With HSE06+D3(BJ), we obtain for a sheet of TiSn2TaS8 in P2/m (1 layer) (remark: doubtful) a workfunction of 5.70 eV.